## Cu (space group Fm-3m), interstitial F, most stable site, F next to 6 Cu, F taken from HF with release of H2
r²SCAN results
remark: not checked against measurements
solution energy without ZPE correction: 3.01 eV
ZPE-corrected solution energy: 2.95 eV

## an O vacancy with added N near the interface of amorphous Al2O3 on bixbyite In2O3(001), 5.2 Å into the amorphous Al2O3 from interface 1
TASK results
remark: one site in one model; includes a wider rearrangement of the stack; the same calculation in HSE06 missed its lab check
thermodynamic charge transition level ε(+3/+2) above the valence-band maximum of bixbyite In$_{2}$O$_{3}$: 1.74 eV
thermodynamic charge transition level ε(+2/0) above the valence-band maximum of bixbyite In$_{2}$O$_{3}$: 1.69 eV
thermodynamic charge transition level ε(+2/-1) above the valence-band maximum of bixbyite In$_{2}$O$_{3}$: 1.72 eV

## •C≡C3 dangling-bond defect centered on a top-layer Si site near the SiO$_{2}$/4H-SiC{0001} interface (model 4), 0.9 Å into the 4H-SiC from interface 1, the Si face, (0001), of 4H-SiC against SiO2, total charge 0, reaction: C• + HCl → C-Cl + H
r²SCAN+rVV10 + transition-state theory with a kT/h prefactor results
remark: one path at one site in one model; not checked against measurements
log10 of the zero-point-energy-corrected forward reaction frequency in Hz (s⁻¹) at 125 °C: -1.8
log10 of the zero-point-energy-corrected forward reaction frequency in Hz (s⁻¹) at 400 °C: 4.5

## gas-phase reaction FeCpI(CO)2 → FeI(CO)2 + Cp
a collision-limit estimate on ωB97M-V//PBE0-D3(BJ) results
remark: not checked against measurements; unsure, as CCSD(T) disagrees; a ground state's spin is unsure
log10 of an upper bound on the high-pressure rate constant in s⁻¹ at 200 °C: -8.5
log10 of an upper bound on the high-pressure rate constant in s⁻¹ at 300 °C: -3.2
log10 of an upper bound on the high-pressure rate constant in s⁻¹ at 400 °C: 0.5

## wurtzite-type AlN with indium substituted on 33.3% of the cation sites, film orientation (0001), 0% biaxial strain, Al$_{32}$In$_{16}$N$_{48}$ simulation cell, one quasi-random structure
PBEsol results
remark: not checked against measurements
v$_{L}$ along c at constant D: 8.24 km/s

## gaseous CuH, name: copper monohydride
PBE0-D3(BJ)//ωB97X-D3(BJ) results
remark: not checked against measurements
vertical ionization energy: 9.38 eV
adiabatic IE: 9.37 eV
EA_v: 0.43 eV
adiabatic electron affinity E$_{ea}$: 0.46 eV
vertical electron detachment energy of the anion: 0.50 eV

## amorphous-phase Si$_{4}$O$_{5}$N$_{2}$, one He atom
r²SCAN on r²SCAN+rVV10 geometries results
remark: not checked against measurements; a learned potential made the glass
solution energy at the most stable site (relative to the free gas, negative if bound, median of 5 cells): 0.01 eV

## the gas-phase dissociative ionization e⁻ + CH2I2 → CHI2⁺ + H + 2 e⁻
CCSD(T)//ωB97X-D3(BJ) results
thermochemical threshold at 0 K: 11.81 eV

## exchange reaction MoOCl$_{4}$(g) + SiH$_{2}$I$_{2}$(g) → MoOCl$_{3}$I(g) + SiH$_{2}$ClI(g)
PW6B95-D3(BJ)//ωB97X-D3(BJ) results
remark: not checked against measurements
enthalpy of activation at 298 K (singlet pathway, from separated reactants): 55.2 kJ mol⁻¹

## the gas-phase dissociation Mo(NCMe) → Mo + MeCN, NCMe: acetonitrile
ωB97M-V//ωB97X-D3(BJ) results
remark: not checked against measurements
dissociation energy at 0 K: 0.58 eV

## a free-standing (100) film of 5 cation layers cut from cubic (Fm-3m) ZrO2, bare, held to its symmetry
HSE06 on r²SCAN+rVV10 geometries results
remark: not checked against measurements; keeps its phase only while its symmetry is held; the k-mesh can miss a band edge
electron affinity from the bulk CBM, averaged over both surfaces: 3.70 eV

## amorphous InGaZnO_x (In/Ga/Zn molar ratio 1/3/6), Zn atom (bonded to 4 O; 3.68 Å from the defect) at interstitial H (charge -1; as H on metal; nearest metals Zn at 1.6 Å, Zn at 1.7 Å, Zn at 2.7 Å, Zn at 3.0 Å and Zn at 3.0 Å)
r²SCAN results
remark: such values missed their lab check; a learned potential made the glass; usually not the lowest form at this charge
QCC C_Q for Zn-67: 21.1 MHz
EFG tensor asymmetry: 0.56